Calculated properties

compound, system, method, remark, result
m-HfO2, "Ta_Hf-Ca_Hf complex, most stable geometry for each charge state", HSE06 hybrid DFT, the pair may not be bound; not checked against measurements, "relaxation volume in charge state -3 with the Fermi level at the valence band maximum 10.6 Å^3; V_rel (q = -3, E_F = CBM) 10.5 Å^3"
alpha-Al2O3, "Mg_Al-La_Al complex, most stable geometry for each charge state", DD-r2SCAN, not checked against measurements, defect relaxation volume for q = 0 21.3 Å^3